Simulation summary

Within DFT-LDA, Cs2Na2Mg4AsP3 (I4mm) is found to have an E_mix (ref. CsNaMg2P2 and CsNaMg2As2, both P4mm) of -3.302 meV per atom.